First-principles data

[r2SCAN+U] MoGaF6 in No. 148, (01-12) face: surface energy = 0.82 J/m2
[r2SCAN+rVV10] ordered Sr0.5Ca0.5F2 in No. 36, (1 1 1) face: surface energy = 0.55 J/m2